First-principles data

Formula & Symmetry & Method & Result \\
\hline
V2Li2SeS3 & #156 & r2SCAN shifted to the HSE06 gap & RI at 589 nm (polarization ⊥ c) 2.96; RI at 589 nm (along c) 2.90 \\
Ir2Co7Fe & #2 & DFT-r2SCAN & principal component of the electric field gradient at the iridium site -1.40 ×10²¹ V/m²; (Vxx − Vyy)/Vzz at the Ir site 0.79; magnitude of the Ir quadrupole coupling constant 27.5 MHz; highest Ir NQR frequency 15.1 MHz \\
Zr2Au2In & P4/mbm & DFT-r2SCAN & principal component of the electric field gradient at the gold site -9.56 ×10²¹ V/m²; (Vxx − Vyy)/Vzz at the Au site 0.51 \\
Co3Sc2Si5 & #15 & DFT-r2SCAN & average Bader volume per Sc atom 10.5 Å^3; average Bader volume per Co atom 14.1 Å^3 \\
MnRuSe2 & P-4m2 & r2SCAN+rVV10 & root-mean-square displacement of Mn along one axis at 0 K 0.044 Å; root-mean-square displacement of Ru along one axis at 0 K 0.038 Å; root-mean-square displacement of Se along one axis at 0 K 0.043 Å \\
BeS & P63mc & DFT-r2SCAN & n (E ⊥ c) 2.224; index of refraction for c-polarized light 2.228 \\
YCN2F & #11 & DFT-r2SCAN & m*_pol (electron) 2.7 m0; hole-polaron mass m_pol 2.8 m0 \\
Ir2GaBa4O10 & #36 & DFT-r2SCAN & computed band gap in the presence of spin-orbit coupling 0.17 eV \\